Relaxed structures from a DFT study of these cases:
- a 2-atom Ru cluster on α-cristobalite SiO2(101) with 4.9 Cl per nm²
- a single Ru adatom on α-cristobalite SiO2(101) with 4.9 Cl per nm²
- a 3-atom Ru cluster on α-cristobalite SiO2(101) with 4.9 Cl per nm²
- a 4-atom Ru cluster on α-cristobalite SiO2(101) with 4.9 Cl per nm²
- a 5-atom Ru cluster on α-cristobalite SiO2(101) with 4.9 Cl per nm²
- a 6-atom Ru cluster on α-cristobalite SiO2(101) with 4.9 Cl per nm²

They can include metastable forms and reference structures, such as a clean host or a free molecule. Learned potentials proposed many of the starting structures, and made any amorphous part.

A slab (Cl8H8O56Ru3Si32, net moment 8 μB), relaxed in r2SCAN+rVV10 with the first 40 atoms held:
107
Lattice="12.8567 0 0 -2.0524 12.6918 0 0 0 27.2" pbc="T T F"
H 7.08 2.814 2
H 3.353 5.987 2
H -0.375 9.16 2
H 8.755 12.333 2
H 1.73 0.184 2.474
H 10.859 3.357 2.474
H 7.132 6.53 2.474
H 3.405 9.703 2.474
O 5.86 1.102 3.332
O 2.133 4.275 3.332
O 11.262 7.448 3.332
O 7.535 10.621 3.332
Si 6.589 2.542 3.355
Si 2.862 5.715 3.355
Si -0.866 8.888 3.355
Si 8.264 12.061 3.355
Si 2.254 0.294 3.843
O 9.267 0.518 3.774
Si 11.383 3.467 3.843
O 5.539 3.691 3.774
Si 7.656 6.64 3.843
O 1.812 6.864 3.774
Si 3.929 9.813 3.843
O 10.941 10.037 3.774
O 0 2.816 3.898
O 9.129 5.989 3.898
O 5.402 9.162 3.898
O 1.675 12.335 3.898
Si 5.232 0.017 4.345
O 2.383 1.84 4.29
Si 1.505 3.19 4.345
O 11.512 5.013 4.29
Si 10.634 6.363 4.345
O 7.785 8.186 4.29
Si 6.907 9.536 4.345
O 4.058 11.359 4.29
O 7.806 2.578 4.414
O 4.078 5.75 4.414
O 0.351 8.923 4.414
O 9.48 12.096 4.414
Si 9.103 1.719 4.843
Si 5.376 4.891 4.844
Si 1.649 8.066 4.844
Si 10.78 11.237 4.847
O 10.408 2.674 4.867
O 6.679 5.849 4.867
O 2.954 9.02 4.867
O -0.775 12.195 4.866
O 5.267 0.661 5.831
O 1.545 3.808 5.835
O 10.661 6.989 5.843
O 6.924 10.172 5.829
O 8.899 1.112 6.321
O 5.182 4.282 6.324
O 1.437 7.476 6.329
O 10.599 10.623 6.328
Si 4.761 0.371 7.336
Si 1.034 3.545 7.342
Si 6.423 9.902 7.337
O 1.995 11.609 7.311
O 0.298 2.111 7.397
O 9.424 5.276 7.363
Si 10.168 6.708 7.356
O 5.72 8.451 7.383
O -0.016 4.702 7.739
O 11.034 0.6 7.792
Si 9.562 1.264 7.787
O 3.707 1.503 7.801
O 7.31 3.773 7.82
Si 5.836 4.433 7.795
O 3.59 6.957 7.767
Si 2.112 7.605 7.793
O 9.127 7.856 7.822
O -0.136 10.139 7.844
Si -1.614 10.789 7.804
O 5.374 11.042 7.781
O 9.713 2.817 8.202
O 5.981 5.988 8.207
O 2.255 9.158 8.228
O -1.465 12.345 8.197
Si 12.515 0.961 8.327
Si 8.8 4.139 8.32
Si 5.067 7.309 8.315
O 7.684 9.98 8.338
Si 1.367 10.495 8.294
O 5.997 0.425 8.375
O 2.281 3.61 8.364
O 11.408 6.743 8.391
O 8.605 0.499 8.83
Si 3.557 2.742 8.836
O 4.881 3.66 8.833
Si -0.146 5.902 8.819
O 1.189 6.792 8.825
Si 8.954 9.115 8.815
O 10.264 10.037 8.837
Si 5.236 12.264 8.835
Cl 8.777 4.789 10.235
Cl 4.962 7.925 10.236
Cl 1.456 11.326 10.168
Cl 12.434 1.525 10.264
Cl -0.337 4.998 10.646
Cl 3.272 2.105 10.726
Cl 8.543 8.489 10.718
Cl 5.001 11.581 10.716
Ru 0.239 9.507 11.55
Ru 10.866 8.807 11.927
Ru -0.218 7.235 12.019

A slab (Cl8H8O56Ru3Si32, net moment 8 μB), relaxed in r2SCAN+rVV10 with the first 40 atoms held:
107
Lattice="12.8567 0 0 -2.0524 12.6918 0 0 0 27.2" pbc="T T F"
H 7.08 2.814 2
H 3.353 5.987 2
H -0.375 9.16 2
H 8.755 12.333 2
H 1.73 0.184 2.474
H 10.859 3.357 2.474
H 7.132 6.53 2.474
H 3.405 9.703 2.474
O 5.86 1.102 3.332
O 2.133 4.275 3.332
O 11.262 7.448 3.332
O 7.535 10.621 3.332
Si 6.589 2.542 3.355
Si 2.862 5.715 3.355
Si -0.866 8.888 3.355
Si 8.264 12.061 3.355
Si 2.254 0.294 3.843
O 9.267 0.518 3.774
Si 11.383 3.467 3.843
O 5.539 3.691 3.774
Si 7.656 6.64 3.843
O 1.812 6.864 3.774
Si 3.929 9.813 3.843
O 10.941 10.037 3.774
O 0 2.816 3.898
O 9.129 5.989 3.898
O 5.402 9.162 3.898
O 1.675 12.335 3.898
Si 5.232 0.017 4.345
O 2.383 1.84 4.29
Si 1.505 3.19 4.345
O 11.512 5.013 4.29
Si 10.634 6.363 4.345
O 7.785 8.186 4.29
Si 6.907 9.536 4.345
O 4.058 11.359 4.29
O 7.806 2.578 4.414
O 4.078 5.75 4.414
O 0.351 8.923 4.414
O 9.48 12.096 4.414
Si 9.103 1.719 4.841
Si 5.376 4.891 4.843
Si 1.649 8.065 4.845
Si 10.78 11.238 4.842
O 10.407 2.674 4.866
O 6.679 5.848 4.866
O 2.954 9.019 4.866
O -0.775 12.194 4.865
O 5.262 0.657 5.833
O 1.546 3.806 5.835
O 10.659 6.987 5.843
O 6.931 10.167 5.833
O 8.899 1.115 6.321
O 5.181 4.282 6.321
O 1.445 7.481 6.333
O 10.597 10.622 6.322
Si 4.76 0.364 7.338
Si 1.034 3.547 7.341
Si 6.422 9.892 7.337
O 1.999 11.599 7.315
O 0.292 2.116 7.397
O 9.426 5.273 7.364
Si 10.169 6.705 7.357
O 5.715 8.443 7.37
O -0.014 4.707 7.729
O 11.035 0.599 7.786
Si 9.562 1.262 7.787
O 3.704 1.494 7.806
O 7.311 3.77 7.809
Si 5.836 4.428 7.791
O 3.59 6.956 7.781
Si 2.111 7.603 7.803
O 9.127 7.853 7.822
O -0.133 10.141 7.829
Si -1.608 10.793 7.792
O 5.376 11.035 7.78
O 9.712 2.815 8.205
O 5.983 5.983 8.201
O 2.255 9.155 8.241
O -1.46 12.349 8.179
Si 12.515 0.961 8.321
Si 8.798 4.137 8.32
Si 5.072 7.306 8.314
Si 1.364 10.491 8.303
O 6.002 0.42 8.369
O 2.284 3.607 8.36
O 11.41 6.746 8.389
O 7.677 9.96 8.35
O 8.607 0.49 8.826
Si 3.557 2.736 8.837
O 4.882 3.651 8.826
Si -0.149 5.896 8.82
O 1.186 6.784 8.828
Si 8.96 9.111 8.816
O 10.265 10.044 8.823
Si 5.236 12.257 8.834
Cl 8.756 4.791 10.233
Cl 5 7.932 10.234
Cl 1.439 11.342 10.168
Cl 12.436 1.508 10.262
Cl -0.368 4.973 10.629
Cl 3.271 2.111 10.73
Cl 8.628 8.508 10.74
Cl 4.998 11.577 10.715
Ru 0.554 9.326 11.523
Ru 11.11 8.795 11.571
Ru -0.129 7.149 12.178

A slab (Cl8H8O56Ru3Si32, net moment 8 μB), relaxed in r2SCAN+rVV10 with the first 40 atoms held:
107
Lattice="12.8567 0 0 -2.0524 12.6918 0 0 0 27.2" pbc="T T F"
H 7.08 2.814 2
H 3.353 5.987 2
H -0.375 9.16 2
H 8.755 12.333 2
H 1.73 0.184 2.474
H 10.859 3.357 2.474
H 7.132 6.53 2.474
H 3.405 9.703 2.474
O 5.86 1.102 3.332
O 2.133 4.275 3.332
O 11.262 7.448 3.332
O 7.535 10.621 3.332
Si 6.589 2.542 3.355
Si 2.862 5.715 3.355
Si -0.866 8.888 3.355
Si 8.264 12.061 3.355
Si 2.254 0.294 3.843
O 9.267 0.518 3.774
Si 11.383 3.467 3.843
O 5.539 3.691 3.774
Si 7.656 6.64 3.843
O 1.812 6.864 3.774
Si 3.929 9.813 3.843
O 10.941 10.037 3.774
O 0 2.816 3.898
O 9.129 5.989 3.898
O 5.402 9.162 3.898
O 1.675 12.335 3.898
Si 5.232 0.017 4.345
O 2.383 1.84 4.29
Si 1.505 3.19 4.345
O 11.512 5.013 4.29
Si 10.634 6.363 4.345
O 7.785 8.186 4.29
Si 6.907 9.536 4.345
O 4.058 11.359 4.29
O 7.806 2.578 4.414
O 4.078 5.75 4.414
O 0.351 8.923 4.414
O 9.48 12.096 4.414
Si 9.103 1.719 4.843
Si 5.376 4.891 4.844
Si 1.649 8.066 4.845
Si 10.78 11.237 4.846
O 10.408 2.674 4.867
O 6.679 5.848 4.867
O 2.954 9.02 4.867
O -0.775 12.195 4.867
O 5.265 0.661 5.831
O 1.545 3.808 5.835
O 10.658 6.99 5.842
O 6.926 10.171 5.83
O 8.898 1.112 6.321
O 5.179 4.28 6.322
O 1.439 7.478 6.331
O 10.601 10.621 6.326
Si 4.76 0.367 7.336
Si 1.033 3.544 7.341
Si 6.419 9.896 7.336
O 1.996 11.603 7.306
O 0.295 2.111 7.396
O 9.422 5.273 7.359
Si 10.165 6.705 7.355
O 5.714 8.447 7.373
O -0.018 4.7 7.737
O 11.033 0.598 7.791
Si 9.56 1.262 7.787
O 3.704 1.496 7.806
O 7.307 3.768 7.816
Si 5.834 4.429 7.793
O 3.586 6.953 7.778
Si 2.108 7.603 7.799
O 9.122 7.851 7.823
O -0.135 10.14 7.849
Si -1.612 10.79 7.802
O 5.372 11.037 7.781
O 9.711 2.815 8.205
O 5.98 5.985 8.204
O 2.252 9.155 8.239
O -1.465 12.345 8.193
Si 12.514 0.96 8.325
Si 8.797 4.137 8.318
Si 5.067 7.307 8.313
O 7.675 9.968 8.346
Si 1.368 10.495 8.299
O 5.997 0.421 8.374
O 2.28 3.608 8.363
O 11.403 6.742 8.39
O 8.605 0.495 8.829
Si 3.555 2.739 8.837
O 4.88 3.655 8.832
Si -0.153 5.898 8.819
O 1.183 6.786 8.828
Si 8.952 9.111 8.816
O 10.26 10.038 8.83
Si 5.235 12.26 8.835
Cl 8.766 4.792 10.231
Cl 4.984 7.93 10.233
Cl 1.469 11.343 10.164
Cl 12.433 1.518 10.264
Cl -0.361 4.984 10.639
Cl 3.268 2.11 10.729
Cl 8.581 8.501 10.732
Cl 5.005 11.579 10.717
Ru 0.426 9.451 11.607
Ru 10.992 8.881 11.705
Ru -0.204 7.211 12.046

A slab (Cl8H8O56Ru3Si32, net moment 8 μB), relaxed in r2SCAN+rVV10 with the first 40 atoms held:
107
Lattice="12.8567 0 0 -2.0524 12.6918 0 0 0 27.2" pbc="T T F"
H 7.08 2.814 2
H 3.353 5.987 2
H -0.375 9.16 2
H 8.755 12.333 2
H 1.73 0.184 2.474
H 10.859 3.357 2.474
H 7.132 6.53 2.474
H 3.405 9.703 2.474
O 5.86 1.102 3.332
O 2.133 4.275 3.332
O 11.262 7.448 3.332
O 7.535 10.621 3.332
Si 6.589 2.542 3.355
Si 2.862 5.715 3.355
Si -0.866 8.888 3.355
Si 8.264 12.061 3.355
Si 2.254 0.294 3.843
O 9.267 0.518 3.774
Si 11.383 3.467 3.843
O 5.539 3.691 3.774
Si 7.656 6.64 3.843
O 1.812 6.864 3.774
Si 3.929 9.813 3.843
O 10.941 10.037 3.774
O 0 2.816 3.898
O 9.129 5.989 3.898
O 5.402 9.162 3.898
O 1.675 12.335 3.898
Si 5.232 0.017 4.345
O 2.383 1.84 4.29
Si 1.505 3.19 4.345
O 11.512 5.013 4.29
Si 10.634 6.363 4.345
O 7.785 8.186 4.29
Si 6.907 9.536 4.345
O 4.058 11.359 4.29
O 7.806 2.578 4.414
O 4.078 5.75 4.414
O 0.351 8.923 4.414
O 9.48 12.096 4.414
Si 9.103 1.718 4.845
Si 5.376 4.891 4.842
Si 1.655 8.066 4.849
Si 10.778 11.238 4.842
O 10.408 2.674 4.868
O 6.68 5.847 4.868
O 2.953 9.027 4.864
O -0.774 12.193 4.868
O 5.253 0.661 5.831
O 1.531 3.82 5.834
O 10.653 6.987 5.838
O 6.95 10.163 5.837
O 8.894 1.108 6.323
O 5.158 4.272 6.314
O 1.497 7.465 6.336
O 10.569 10.625 6.317
Si 4.749 0.4 7.342
Si 1.011 3.547 7.337
Si 10.122 6.721 7.34
Si 6.435 9.909 7.345
O 0.297 2.1 7.37
O 9.375 5.29 7.36
O 5.684 8.476 7.366
O 1.962 11.651 7.356
O 11.021 0.606 7.806
Si 9.55 1.27 7.792
O 3.708 1.547 7.798
O 7.282 3.75 7.802
Si 5.819 4.433 7.779
O -0.067 4.674 7.756
Si 2.098 7.625 7.835
O 9.091 7.883 7.775
O -0.162 10.13 7.808
Si -1.638 10.787 7.787
O 5.395 11.068 7.765
O 3.58 6.982 7.929
O 9.7 2.829 8.191
O 5.994 5.995 8.154
O 2.232 9.193 8.214
O -1.481 12.34 8.194
Si 12.511 0.965 8.315
Si 8.766 4.136 8.307
Si 5.101 7.32 8.32
Si 1.323 10.511 8.296
O 5.995 0.449 8.366
O 2.248 3.624 8.37
O 11.35 6.758 8.387
O 7.659 9.949 8.398
O 8.595 0.517 8.848
Si 3.539 2.777 8.841
O 4.854 3.709 8.841
Si -0.209 5.9 8.801
O 1.104 6.809 8.792
Si 8.957 9.095 8.842
O 10.266 10.03 8.835
Si 5.226 12.278 8.828
Cl 12.459 1.57 10.243
Cl 8.699 4.762 10.229
Cl 1.256 11.297 10.194
Cl 5.289 7.955 10.261
Cl 3.27 2.126 10.728
Cl -0.501 5.125 10.667
Cl 8.755 8.406 10.723
Cl 4.929 11.566 10.689
Ru 3.107 7.587 11.636
Ru 1.302 9.14 11.662
Ru 0.94 6.883 12.252

A slab (Cl8H8O56Ru3Si32, net moment 6 μB), relaxed in r2SCAN+rVV10 with the first 40 atoms held:
107
Lattice="12.8567 0 0 -2.0524 12.6918 0 0 0 27.2" pbc="T T F"
H 7.08 2.814 2
H 3.353 5.987 2
H -0.375 9.16 2
H 8.755 12.333 2
H 1.73 0.184 2.474
H 10.859 3.357 2.474
H 7.132 6.53 2.474
H 3.405 9.703 2.474
O 5.86 1.102 3.332
O 2.133 4.275 3.332
O 11.262 7.448 3.332
O 7.535 10.621 3.332
Si 6.589 2.542 3.355
Si 2.862 5.715 3.355
Si -0.866 8.888 3.355
Si 8.264 12.061 3.355
Si 2.254 0.294 3.843
O 9.267 0.518 3.774
Si 11.383 3.467 3.843
O 5.539 3.691 3.774
Si 7.656 6.64 3.843
O 1.812 6.864 3.774
Si 3.929 9.813 3.843
O 10.941 10.037 3.774
O 0 2.816 3.898
O 9.129 5.989 3.898
O 5.402 9.162 3.898
O 1.675 12.335 3.898
Si 5.232 0.017 4.345
O 2.383 1.84 4.29
Si 1.505 3.19 4.345
O 11.512 5.013 4.29
Si 10.634 6.363 4.345
O 7.785 8.186 4.29
Si 6.907 9.536 4.345
O 4.058 11.359 4.29
O 7.806 2.578 4.414
O 4.078 5.75 4.414
O 0.351 8.923 4.414
O 9.48 12.096 4.414
Si 9.103 1.719 4.842
Si 5.376 4.891 4.843
Si 1.649 8.064 4.846
Si 10.778 11.237 4.846
O 10.407 2.674 4.866
O 6.679 5.848 4.866
O 2.953 9.02 4.865
O -0.775 12.192 4.867
O 5.272 0.668 5.827
O 1.537 3.809 5.835
O 10.67 6.99 5.837
O 6.928 10.171 5.831
O 8.902 1.113 6.322
O 5.178 4.284 6.322
O 1.448 7.474 6.332
O 10.587 10.634 6.334
Si 4.769 0.378 7.332
Si 1.038 3.56 7.349
Si 10.182 6.709 7.349
Si 6.428 9.9 7.338
O 2.006 11.614 7.299
O 0.308 2.12 7.41
O 9.444 5.276 7.369
O 5.725 8.45 7.383
O 11.04 0.607 7.791
Si 9.566 1.266 7.788
O 3.712 1.505 7.799
O 7.319 3.78 7.793
Si 5.842 4.432 7.789
O -0.003 4.72 7.754
O 3.591 6.961 7.79
Si 2.11 7.607 7.802
O 9.125 7.859 7.78
O -0.125 10.153 7.81
Si -1.601 10.8 7.797
O 5.383 11.04 7.787
O 9.714 2.819 8.203
O 5.984 5.987 8.2
O 2.264 9.166 8.217
O -1.474 12.347 8.214
Si 12.516 0.975 8.338
Si 8.803 4.141 8.318
Si 5.074 7.31 8.319
O 7.697 9.978 8.338
Si 1.376 10.5 8.279
O 6.008 0.428 8.367
O 2.3 3.622 8.354
O 11.419 6.776 8.38
O 8.613 0.495 8.83
Si 3.565 2.745 8.834
O 4.897 3.652 8.83
Si -0.152 5.911 8.849
O 1.177 6.82 8.841
Si 8.955 9.092 8.8
O 10.294 10.007 8.841
Si 5.241 12.265 8.836
Cl 8.741 4.784 10.232
Cl 5.01 7.932 10.241
Cl 1.446 11.329 10.151
Cl 12.427 1.549 10.269
Cl 3.273 2.106 10.721
Cl -0.408 5.109 10.673
Cl 8.677 8.454 10.712
Cl 4.997 11.59 10.718
Ru 11.189 8.968 10.991
Ru 0.619 9.409 11.652
Ru -0.645 8.017 12.841

A slab (Cl8H8O56Ru3Si32, net moment 6 μB), relaxed in r2SCAN+rVV10 with the first 40 atoms held:
107
Lattice="12.8567 0 0 -2.0524 12.6918 0 0 0 27.2" pbc="T T F"
H 7.08 2.814 2
H 3.353 5.987 2
H -0.375 9.16 2
H 8.755 12.333 2
H 1.73 0.184 2.474
H 10.859 3.357 2.474
H 7.132 6.53 2.474
H 3.405 9.703 2.474
O 5.86 1.102 3.332
O 2.133 4.275 3.332
O 11.262 7.448 3.332
O 7.535 10.621 3.332
Si 6.589 2.542 3.355
Si 2.862 5.715 3.355
Si -0.866 8.888 3.355
Si 8.264 12.061 3.355
Si 2.254 0.294 3.843
O 9.267 0.518 3.774
Si 11.383 3.467 3.843
O 5.539 3.691 3.774
Si 7.656 6.64 3.843
O 1.812 6.864 3.774
Si 3.929 9.813 3.843
O 10.941 10.037 3.774
O 0 2.816 3.898
O 9.129 5.989 3.898
O 5.402 9.162 3.898
O 1.675 12.335 3.898
Si 5.232 0.017 4.345
O 2.383 1.84 4.29
Si 1.505 3.19 4.345
O 11.512 5.013 4.29
Si 10.634 6.363 4.345
O 7.785 8.186 4.29
Si 6.907 9.536 4.345
O 4.058 11.359 4.29
O 7.806 2.578 4.414
O 4.078 5.75 4.414
O 0.351 8.923 4.414
O 9.48 12.096 4.414
Si 9.102 1.718 4.842
Si 5.376 4.891 4.843
Si 1.651 8.066 4.843
Si 10.778 11.238 4.843
O 10.407 2.673 4.866
O 6.68 5.846 4.864
O 2.952 9.022 4.865
O -0.775 12.193 4.865
O 5.261 0.664 5.829
O 1.54 3.814 5.835
O 10.662 6.987 5.839
O 6.938 10.16 5.837
O 8.897 1.109 6.319
O 5.174 4.281 6.32
O 1.466 7.472 6.332
O 10.583 10.632 6.323
Si 4.749 0.398 7.335
Si 1.026 3.546 7.337
Si 10.125 6.726 7.338
Si 6.426 9.903 7.346
O 1.951 11.652 7.322
O 0.286 2.114 7.373
O 9.383 5.294 7.356
O 5.681 8.472 7.377
O -0.029 4.704 7.739
O 11.022 0.608 7.806
Si 9.549 1.273 7.788
O 3.709 1.547 7.787
O 7.29 3.769 7.822
Si 5.824 4.448 7.79
Si 2.117 7.645 7.803
O 9.103 7.892 7.769
O -0.158 10.136 7.831
Si -1.635 10.794 7.799
O 5.39 11.068 7.764
O 3.577 6.971 7.856
O 9.707 2.833 8.174
O 5.986 6.006 8.172
O 2.252 9.204 8.195
O -1.483 12.351 8.199
Si 12.507 0.975 8.32
Si 8.78 4.144 8.313
Si 5.081 7.329 8.345
Si 1.337 10.521 8.287
O 5.986 0.433 8.37
O 2.258 3.622 8.373
O 11.361 6.757 8.384
O 7.666 9.963 8.378
O 8.586 0.524 8.837
Si 3.548 2.768 8.842
O 4.857 3.704 8.838
Si -0.196 5.91 8.794
O 1.113 6.867 8.813
Si 8.949 9.099 8.841
O 10.263 10.032 8.836
Si 5.226 12.273 8.83
Cl 12.448 1.603 10.239
Cl 8.77 4.766 10.234
Cl 1.327 11.297 10.182
Cl 5.081 7.928 10.262
Cl 3.276 2.108 10.723
Cl -0.328 5.22 10.704
Cl 8.706 8.403 10.709
Cl 4.962 11.571 10.7
Ru 1.213 7.289 11.237
Ru 2.001 9.454 11.959
Ru 1.762 7.801 13.426

A slab (Cl8H8O56Ru3Si32, net moment 4 μB), relaxed in r2SCAN+rVV10 with the first 40 atoms held:
107
Lattice="12.8567 0 0 -2.0524 12.6918 0 0 0 27.2" pbc="T T F"
H 7.08 2.814 2
H 3.353 5.987 2
H -0.375 9.16 2
H 8.755 12.333 2
H 1.73 0.184 2.474
H 10.859 3.357 2.474
H 7.132 6.53 2.474
H 3.405 9.703 2.474
O 5.86 1.102 3.332
O 2.133 4.275 3.332
O 11.262 7.448 3.332
O 7.535 10.621 3.332
Si 6.589 2.542 3.355
Si 2.862 5.715 3.355
Si -0.866 8.888 3.355
Si 8.264 12.061 3.355
Si 2.254 0.294 3.843
O 9.267 0.518 3.774
Si 11.383 3.467 3.843
O 5.539 3.691 3.774
Si 7.656 6.64 3.843
O 1.812 6.864 3.774
Si 3.929 9.813 3.843
O 10.941 10.037 3.774
O 0 2.816 3.898
O 9.129 5.989 3.898
O 5.402 9.162 3.898
O 1.675 12.335 3.898
Si 5.232 0.017 4.345
O 2.383 1.84 4.29
Si 1.505 3.19 4.345
O 11.512 5.013 4.29
Si 10.634 6.363 4.345
O 7.785 8.186 4.29
Si 6.907 9.536 4.345
O 4.058 11.359 4.29
O 7.806 2.578 4.414
O 4.078 5.75 4.414
O 0.351 8.923 4.414
O 9.48 12.096 4.414
Si 9.103 1.718 4.836
Si 5.383 4.895 4.846
Si 10.778 11.236 4.84
O 10.409 2.669 4.869
O 6.68 5.855 4.866
Si 1.646 8.062 4.854
O 2.951 9.02 4.863
O -0.776 12.195 4.867
O 5.23 0.659 5.838
O 1.56 3.791 5.843
O 10.662 7.018 5.815
O 6.926 10.16 5.84
O 8.873 1.107 6.31
O 5.263 4.289 6.343
O 1.436 7.469 6.331
O 10.568 10.626 6.315
Si 0.923 3.659 7.316
Si 10.187 6.811 7.343
Si 6.394 9.947 7.349
Si 4.725 0.42 7.352
O 0.19 2.219 7.437
O 9.392 5.387 7.386
O 5.592 8.548 7.407
O 1.93 11.684 7.41
O -0.039 4.882 7.632
O 9.122 7.979 7.714
O 5.395 11.155 7.743
O 10.993 0.605 7.796
Si 9.537 1.3 7.767
O 3.685 1.592 7.796
Si 5.843 4.527 7.836
Si 2.021 7.624 7.835
O -0.179 10.16 7.836
Si -1.644 10.829 7.782
O 3.511 6.968 7.856
O 7.317 3.889 8.046
O 9.73 2.87 8.097
O -1.471 12.407 8.104
O 5.945 6.09 8.2
O 2.223 9.2 8.192
Si 12.477 0.989 8.299
Si 8.875 4.208 8.328
Si 4.987 7.384 8.344
Si 1.312 10.513 8.337
O 5.967 0.506 8.38
O 2.162 3.664 8.413
O 11.402 6.885 8.366
O 7.623 9.986 8.395
O 8.563 0.614 8.85
Si 3.512 2.84 8.794
O 4.81 3.776 8.833
Si 8.945 9.152 8.809
O 10.221 10.139 8.845
Si 5.215 12.344 8.823
O 1.065 6.912 8.887
Si -0.245 5.892 8.983
Cl 12.406 1.444 10.28
Cl 9.174 4.744 10.303
Cl 4.957 7.975 10.279
Cl 1.265 11.151 10.262
Ru 1.042 4.165 10.553
Cl 3.122 2.293 10.731
Cl 8.716 8.393 10.667
Cl 4.958 11.628 10.688
Ru 11.74 5.215 11.005
Ru 0.734 5.188 12.488
Cl 11.491 5.856 13.329

A slab (Cl8H8O56Ru3Si32, net moment 8 μB), relaxed in r2SCAN+rVV10 with the first 40 atoms held:
107
Lattice="12.8567 0 0 -2.0524 12.6918 0 0 0 27.2" pbc="T T F"
H 7.08 2.814 2
H 3.353 5.987 2
H -0.375 9.16 2
H 8.755 12.333 2
H 1.73 0.184 2.474
H 10.859 3.357 2.474
H 7.132 6.53 2.474
H 3.405 9.703 2.474
O 5.86 1.102 3.332
O 2.133 4.275 3.332
O 11.262 7.448 3.332
O 7.535 10.621 3.332
Si 6.589 2.542 3.355
Si 2.862 5.715 3.355
Si -0.866 8.888 3.355
Si 8.264 12.061 3.355
Si 2.254 0.294 3.843
O 9.267 0.518 3.774
Si 11.383 3.467 3.843
O 5.539 3.691 3.774
Si 7.656 6.64 3.843
O 1.812 6.864 3.774
Si 3.929 9.813 3.843
O 10.941 10.037 3.774
O 0 2.816 3.898
O 9.129 5.989 3.898
O 5.402 9.162 3.898
O 1.675 12.335 3.898
Si 5.232 0.017 4.345
O 2.383 1.84 4.29
Si 1.505 3.19 4.345
O 11.512 5.013 4.29
Si 10.634 6.363 4.345
O 7.785 8.186 4.29
Si 6.907 9.536 4.345
O 4.058 11.359 4.29
O 7.806 2.578 4.414
O 4.078 5.75 4.414
O 0.351 8.923 4.414
O 9.48 12.096 4.414
Si 9.103 1.719 4.842
Si 5.376 4.891 4.843
Si 1.649 8.066 4.845
Si 10.779 11.237 4.842
O 10.408 2.674 4.866
O 6.679 5.848 4.865
O 2.954 9.02 4.865
O -0.775 12.194 4.865
O 5.261 0.658 5.832
O 1.549 3.803 5.835
O 10.663 6.986 5.844
O 6.93 10.17 5.831
O 8.899 1.116 6.322
O 5.183 4.283 6.323
O 1.445 7.482 6.333
O 10.59 10.621 6.32
Si 4.76 0.37 7.338
Si 1.036 3.554 7.341
Si 6.425 9.896 7.337
O 1.998 11.607 7.323
O 0.289 2.126 7.411
O 9.428 5.277 7.37
Si 10.175 6.707 7.36
O 5.722 8.446 7.373
O -0.007 4.721 7.72
O 11.036 0.601 7.787
Si 9.562 1.263 7.788
O 3.706 1.501 7.805
O 7.313 3.774 7.813
Si 5.838 4.432 7.793
O 3.592 6.963 7.779
Si 2.113 7.609 7.801
O 9.138 7.861 7.822
O -0.136 10.14 7.817
Si -1.61 10.796 7.788
O 5.377 11.036 7.782
O 9.711 2.816 8.207
O 5.982 5.987 8.205
O 2.254 9.162 8.238
O -1.456 12.353 8.169
Si 12.516 0.961 8.324
Si 8.801 4.139 8.323
Si 5.073 7.311 8.315
O 7.681 9.967 8.348
Si 1.358 10.493 8.3
O 6.004 0.427 8.367
O 2.285 3.615 8.36
O 11.412 6.746 8.397
O 8.609 0.491 8.828
Si 3.558 2.743 8.836
O 4.885 3.655 8.829
Si -0.142 5.901 8.822
O 1.19 6.793 8.831
Si 8.965 9.12 8.814
O 10.267 10.056 8.83
Si 5.236 12.261 8.833
Cl 8.765 4.787 10.238
Cl 4.997 7.936 10.234
Cl 1.406 11.33 10.173
Cl 12.435 1.485 10.272
Cl -0.339 4.96 10.623
Cl 3.269 2.114 10.727
Cl 8.617 8.509 10.735
Cl 4.986 11.583 10.712
Ru 0.483 9.307 11.481
Ru 11.088 8.572 11.59
Ru -0.002 7.113 12.24
